Computed values

As1 Br2 N1 Zn4 (I-4) by hybrid DFT (HSE06) → computed band gap 2.3 eV
Cs4FeSe4 (P42/nmc) by hybrid DFT (HSE06) → computed band gap 0.5 eV
Li3Sc2AlS6 (C2/m) by hybrid DFT (HSE06) → computed band gap 2.6 eV
Br3 Cs2 F1 Pd1 (Amm2) by hybrid DFT (HSE06) → computed band gap 2.8 eV
Ba2InGa7 (P-4m2) by DFT (r2SCAN) → computed band gap 0.0 eV
Na2AgPaTe4 (P2/m) by hybrid DFT (HSE06) → computed band gap 0.9 eV
In1 S2 Sb1 (R-3m) by hybrid DFT (HSE06) → computed band gap 0.0 eV
La6 Pt2 Rh1 Ru1 (R3) by DFT (r2SCAN) → computed band gap 0.0 eV
Ca1 Co1 O7 P2 (P-1) by hybrid DFT (HSE06) → computed band gap 5.0 eV
Cu1 Mg1 P1 (P6_3mc) by hybrid DFT (HSE06) → computed band gap 1.0 eV
As2 Ra1 Zn2 (I4/mmm) by hybrid DFT (HSE06) → computed band gap 0.5 eV
P2 Pd7 Te1 (I4/mmm) by hybrid DFT (HSE06) → computed band gap 0.0 eV
Cu1 Hf3 Pd2 (P4/mmm) by DFT (r2SCAN) → computed band gap 0.0 eV
Cs4 H8 K1 Rb3 (R-3m) by hybrid DFT (HSE06) → computed band gap 3.3 eV
Na1 Sn2 (C2/m) by hybrid DFT (HSE06) → computed band gap 0.1 eV
Na3 Pa1 Pu2 S6 (C2/m) by DFT (r2SCAN) → computed band gap 0.0 eV